First-principles data

Task: estimate the RPBE + harmonic transition-state theory on rescaled r2SCAN geometries and vibrations result for interstitial P diffusion in tetragonal TiAl3 (titanium trialuminide) in I4/mmm (on the way P takes a site of Al and pushes that atom out, in the fastest direction, along [001], under 1 bar of P2, as if the solution stayed dilute and no compound formed) (remark: not checked against measurements).
Answer: log10 of the permeability in atoms/(m s) (100 °C) -9.4, log10 of the permeability in atoms/(m s) (400 °C) 2.9 and log10 of the permeability in atoms/(m s) (800 °C) 8.7

Q: What does one-shot HSE06 on r2SCAN+rVV10 orbitals and geometries give for a free-standing (100) film of 8 cation layers cut from rock salt (Fm-3m) ZnO (2×2 cell, with 4 H2O taken up on each face per 36 Å² cell) (remark: not checked against measurements)?
A: The energy relative to the bulk wurtzite (P63mc) phase and free H2O at 0 K is 201.9 meV per cation and the energy of the crystal that it was cut from relative to the bulk wurtzite (P63mc) phase is 256.7 meV per cation.

Q: What does r²SCAN give for the nitrogen vacancy with an added chlorine atom near the interface of SiO2 deposited on GaN(1-100) (0.5 Å into the GaN from interface 1) (remark: one site in one model; a metastable level in HSE06; includes a wider rearrangement of the stack; its depth differs with its charge; the same calculation in HSE06 missed its lab check)?
A: The transition level above valence band of GaN (+1/0) is 0.87 eV.

Q: What does optB88-vdW//rev-vdW-DF2 give for N2H4* dissociation to NH2NH* and H* on the PhEt-covered Mo(321) surface (1.2 PhEt/nm²) (1.67 nm² cell, PhEt: ethylbenzene) (remark: the same calculation in rev-vdW-DF2 missed its lab check on clean surfaces' barriers)?
A: The activation barrier from the adsorbed reactant is 0.60 eV and the reverse activation barrier from the separately adsorbed products is 1.80 eV.

Q: What does TASK on r2SCAN geometries give for Cd-doped GaP (F-43m, 6.25% of Ga sites substituted, 1.5×10²¹ cm⁻³) (periodic array of neutral dopants, at the undoped r2SCAN lattice, no spin-orbit coupling) (remark: not checked against measurements)?
A: The shift on doping of the lowest level into which the valence band edge splits is -0.863 eV, the spectral weight of the lowest level into which the valence band edge splits is 7 %, the shift on doping of the second-lowest level into which the valence band edge splits is 0.204 eV and the spectral weight of the second-lowest level into which the valence band edge splits is 90 %.

Q: What does r²SCAN give for an O atom (bonded to 2 W at 2.04 to 2.11 Å and 1 Hf at 2.05 Å; 3.6 Å from the defect's centre; 1.6 Å into the monoclinic HfO2(010) from the electrode's outer plane) at H on O's site (1.8 Å into the monoclinic HfO2(010) from the electrode's outer plane) in a stack of sandwich of m-phase HfO2(010) between tungsten (110) slabs (oxygen content raised by 5.6 atoms per nm²) (remark: one small model of the interface; includes a wider rearrangement of the stack)?
A: The Bader charge of O (ground state) is -1.24 e and the gain of electrons on the atom with a core hole (in the bands within about 1 eV of the Fermi level) is -0.03.

Task: estimate the harmonic transition-state theory on RPBE//rev-vdW-DF2 result for the reaction Ru(C2H5)Cp(CO)2* → Ru(C2H5)(CO)2* + (Cp)* on Ru(0001) precovered with 7.5 CO per nm² (1.59 nm² cell) (remark: DFT didn't follow the whole path; may be too fast, as any rise to the separated fragments isn't counted; the reactant is unbound in this method, so this means little).
Answer: log10 of the forward rate constant in s⁻¹ (200 °C) -11.0, log10 of the forward rate constant in s⁻¹ (300 °C) -6.8 and log10 of the forward rate constant in s⁻¹ (400 °C) -3.7

Task: estimate the PBEsol on r2SCAN geometries result for Nb migration by the vacancy mechanism in HfN in Fm-3m (on Hf's site, paired with a vacancy of Hf) (remark: not checked against measurements; activation energies built on it missed their lab check).
Answer: migration barrier (in all three dimensions) 4.76 eV and top of the highest hop in which the guest moves (above the lowest guest-vacancy pair) 4.76 eV

Task: estimate the ωB97M-V/SMD//B3LYP-D4 result for Ge–O bond scission in Ge(OH)-OGeOH, a molecular model of GeO, via acidic hydrolysis with H3O⁺ in water (3 further explicit waters, etchant at 1 mol/L, associative path) (remark: this method missed its lab check).
Answer: electronic energy of the third intermediate relative to the separated reactants (adduct) -54.0 kJ/mol, electronic energy of the fourth transition state relative to the separated reactants (Ge-O breaks) -56.1 kJ/mol and electronic energy of the product complex relative to the separated reactants -77.4 kJ/mol

Q: What does r²SCAN give for a Zn atom (bonded to 4 O; 3.41 Å from the defect) at an O vacancy (charge 0; the missing O was bonded to 3 Ga; nearest metals Ga at 1.6 Å, Ga at 1.7 Å, Ga at 2.4 Å, Zn at 3.0 Å and Zn at 3.4 Å) in amorphous Ga-Zn oxide (Ga:Zn = 1:1) (remark: such values missed their lab check; a learned potential made the glass)?
A: The quadrupole coupling C_Q of ⁶⁷Zn is 28.6 MHz and the field-gradient asymmetry η is 0.29.

Q: What does rev-vdW-DF2//r2SCAN+rVV10 give for the reaction Cu* + Cl* + H2O(g) → Cu vacancy + Cu(OH)(g) + HCl(g) at a top Cu atom (originally bonded to 3 Cl) on (110) surface of CuCl (1.60 nm² cell) (remark: r2SCAN+rVV10 missed its lab check on which materials etch; the whole slab distorted, so it may not be the real surface)?
A: The overall reaction energy per atom removed is 3.72 eV.

Q: What does r²SCAN give for an In atom (bonded to 6 O; 3.99 Å from the defect) at an O vacancy (charge +2; the missing O was bonded to 4 In; nearest metals In at 2.3 Å, In at 2.3 Å, In at 2.5 Å, In at 2.7 Å and Ga at 3.8 Å) in amorphous In-Ga oxide (In:Ga = 2:1) (remark: not checked against measurements; a learned potential made the glass; without the cell's charged background, about 0.2 eV higher per unit of positive charge; with the core hole its sign may differ)?
A: The initial-state In 1s binding-energy shift (relative to its element's mean in the defect-free film) is 0.13 eV and the initial-state In 1s binding-energy shift (relative to the same atom without the defect) is 0.61 eV.

Task: estimate the rev-vdW-DF2 result for the band of the C-H stretch of CH3 bonded to N (one mode per cell) at the reacting site after the step O-H* + HfCp(NMe2)3 → O-Hf(NMe2)3* + CpH on α-cristobalite SiO2(101) with a single-silanol density of 4.9 nm⁻² (1.6 nm² cell) (remark: not checked against measurements; the product may have lower forms).
Answer: infrared intensity (per cell, field normal to the surface) 7.2 km/mol

Q: What does r2SCAN on r2SCAN+rVV10 geometries give for a C atom (in C6H7; bonded to 3 H and C) of reacted Pt(MeCp)Me3 (split into C2H6Pt (on Ni and Si), C6H7 (on Ni and Si) and CH3 (on Si)) on clean NiSi(010) slab (Miller indices referred to the Pnma cell with b shortest) (coverage 0.89 per nm²) (remark: the thin slab distorts; the surface is metastable, as it has a lower form; other products may be lower)?
A: The Bader charge of C (ground state) is 0.02 e, the Bader charge of C (with the core hole, counting its charge) is -1.14 e and the adsorbate's gain of Bader electrons with the core hole (which overstates the charge transfer) is 0.61.

Q: What does r2SCAN-D4//rev-vdW-DF2 give for gaseous CuC10H19N2 in the saturated vapor over solid Cu2(C10H19N2)2 (C10H19N2 has SMILES CC(C)(C)N=C1CCC(C)(C)[N-]1) (molecular crystal, space group P21/c, 2 formula units per primitive cell) (remark: the same calculation in rev-vdW-DF2 missed its lab check on differences between like compounds; melting and decomposition are ignored; this method overstates metal-organics' vapor pressures, on average over tenfold)?
A: The mole fraction (at the temperature where the vapor pressure is 1 Torr) is 3.2e-20.

Task: estimate the HISS result for the H-decorated V_O near the interface of SiO2 on Si0.75Ge0.25(110) strained to match Si (0.3 Å into the amorphous SiO2 from interface 1) (remark: one site in one model; the same calculation in HSE06 missed its lab check).
Answer: transition level above valence band of Si0.75Ge0.25 (+1/0) 0.56 eV and transition level above valence band of Si0.75Ge0.25 (0/-1) 1.14 eV